DFT results

r2SCAN gives germanium nitride (Ge3N4) [P31c, no. 159] a VB1–VB2 splitting of 0.36 eV.
r2SCAN+rVV10 gives RaErAgTe3 [Cmcm, no. 63] a VB1–VB2 splitting of 0.02 eV.